Computed values

BiSc3Te2 (#139) was studied in r²SCAN+rVV10, where its wavelength (dip in reflectance) equals 540 nm and its reflectance (dip in reflectance) equals 30 %.

Within DFT (r2SCAN), Sr2Zn3In5 (#115) is found to have a wavelength (dip in reflectance) of 520 nm and a reflectance (dip in reflectance) of 60 %.

Within DFT (r2SCAN), SrAuIn4 (#51) is found to have a wavelength (dip in reflectance) of 620 nm and a reflectance (dip in reflectance) of 69 %.

Sc2VCo3 (#194) was studied in DFT (r2SCAN), where its wavelength (dip in reflectance) equals 740 nm and its reflectance (dip in reflectance) equals 56 %.

Within DFT (r2SCAN), Ti2FePd (#123) is found to have a wavelength (dip in reflectance) of 450 nm and a reflectance (dip in reflectance) of 47 %.

Sc4Ir2Au (#166) was studied in DFT (r2SCAN), where its wavelength (dip in reflectance) equals 450 nm and its reflectance (dip in reflectance) equals 38 %.

Within DFT (r2SCAN), Fe7Co (#47) is found to have a wavelength (dip in reflectance) of 390 nm and a reflectance (dip in reflectance) of 49 %.

Ba2FeInO6 (#123) was studied in r²SCAN+U, where its wavelength (dip in reflectance) equals 700 nm and its reflectance (dip in reflectance) equals 16 %.

Within DFT (r2SCAN), La2Pt2GeAs (#187) is found to have a wavelength (dip in reflectance) of 530 nm and a reflectance (dip in reflectance) of 31 %.

Ir4InSn6 (#121) was studied in DFT (r2SCAN), where its wavelength (dip in reflectance) equals 670 nm and its reflectance (dip in reflectance) equals 40 %.

Within DFT (r2SCAN), RhZnGa (#47) is found to have a wavelength (dip in reflectance) of 400 nm and a reflectance (dip in reflectance) of 27 %.

Within DFT (r2SCAN), Ba4Ag2N (#139) is found to have a wavelength (dip in reflectance) of 530 nm and a reflectance (dip in reflectance) of 26 %.